Computed values

We ran DFT-r2SCAN on Sc2Cr4Ni3C3 [C2/c] and found that its resistivity × MFP, worst axis is 39.9 ×10⁻¹⁶ Ω m² and its current spin polarization is -28 %.

When CaLaPd5Ge2 [P4/mmm] is calculated with DFT-r2SCAN, the resistivity × MFP, worst axis is 24.2 ×10⁻¹⁶ Ω m².

When HfNbV [Imma] is calculated with DFT-r2SCAN, the resistivity × MFP, worst axis is 23.0 ×10⁻¹⁶ Ω m².

When Rh4Ca3P4 [Immm, orthorhombic] is calculated with DFT-r2SCAN, the resistivity × MFP, worst axis is 41.1 ×10⁻¹⁶ Ω m².

We ran DFT-r2SCAN on PtLi2P [R3m, rhombohedral] and found that its resistivity × MFP, worst axis is 152 ×10⁻¹⁶ Ω m².

When PtPd7Fe4 [P-1, triclinic] is calculated with DFT-r2SCAN, the resistivity × MFP, worst axis is 16.8 ×10⁻¹⁶ Ω m² and the current spin polarization is 65 %.

We ran DFT-r2SCAN on PtPdHf [P-3m1, trigonal] and found that its resistivity × MFP, worst axis is 11.1 ×10⁻¹⁶ Ω m².

We ran DFT-r2SCAN on GaCu2CaSi [Imm2, orthorhombic] and found that its resistivity × MFP, worst axis is 14.2 ×10⁻¹⁶ Ω m².

When Zn6NbTi [P4/mmm, tetragonal] is calculated with DFT-r2SCAN, the resistivity × MFP, worst axis is 23.2 ×10⁻¹⁶ Ω m².

When Zr2GeAs [R-3m] is calculated with DFT-r2SCAN, the resistivity × MFP, worst axis is 14.3 ×10⁻¹⁶ Ω m².

When LaPt2SnSi [P4/nmm] is calculated with DFT-r2SCAN, the resistivity × MFP, worst axis is 23.3 ×10⁻¹⁶ Ω m².

We ran DFT-r2SCAN on Sr3In3Ga2 [Cmcm] and found that its resistivity × MFP, worst axis is 67.7 ×10⁻¹⁶ Ω m².

When Ru6CoV5 [Cmmm, orthorhombic] is calculated with DFT-r2SCAN, the resistivity × MFP, worst axis is 16.6 ×10⁻¹⁶ Ω m² and the current spin polarization is -32 %.

We ran DFT-r2SCAN on BaSr3Mg8 [P3m1] and found that its resistivity × MFP, worst axis is 34.5 ×10⁻¹⁶ Ω m².

We ran r2SCAN+rVV10 on RhGeSe4 [C2/m] and found that its resistivity × MFP, worst axis is 52.8 ×10⁻¹⁶ Ω m².

We ran DFT-r2SCAN on AuCu4Pd [P21/m, monoclinic] and found that its resistivity × MFP, worst axis is 11.4 ×10⁻¹⁶ Ω m².